Calculated properties

| Compound | Space group | Method | Cohesive energy in the random-phase approximation [eV atom⁻¹] |
|---|---|---|---|
| Ba₃Ti₃O₆(BO₃)₂ | P6̄2m | the RPA on formation and cohesion (on PBEsol's orbitals) | 6.05 |
| CsSnS₃ | P1̄ | the RPA on formation and cohesion (on PBEsol's orbitals) | 3.22 |
| ZrAu3 | Pmmn | the RPA on formation and cohesion (on PBEsol's orbitals) | 4.44 |
| Pd₂CuSn | P4/mmm | the RPA on formation and cohesion (on PBEsol's orbitals) | 3.78 |